Computed values

Compound; Method; Remark; Log10 of an upper bound on the rate constant in cm³ molecule⁻¹ s⁻¹ (100 °C, high-pressure limit); Log10 of an upper bound on the rate constant in cm³ molecule⁻¹ s⁻¹ (200 °C, high-pressure limit); Log10 of an upper bound on the rate constant in cm³ molecule⁻¹ s⁻¹ (300 °C, high-pressure limit); Log10 of an upper bound on the rate constant in cm³ molecule⁻¹ s⁻¹ (400 °C, high-pressure limit)
ligand redistribution Rh(CH2CHCH2)(CO)2(g) + Zn(C2H5)2(g) → Rh(C2H5)(CO)2(g) + Zn(CH2CHCH2)(C2H5)(g); collision-limit rate theory on r²SCAN-D4//ωB97X-D3(BJ); "not checked against measurements; no saddle was found, and the real rate may be far lower; one step's saddle wasn't found in DFT"; -21.9; -19.1; -17.3; -16.0
Al(CH3)2Cl + CH3OH → Al(CH3O)(CH3)2 + HCl (gas-phase protonolysis); collision-limit rate theory on CCSD(T)//ωB97X-D3(BJ); "the same calculation in ωB97M-V missed its lab check on rates; no saddle was found, and the real rate may be far lower"; -13.9; -13.1; -12.6; -12.2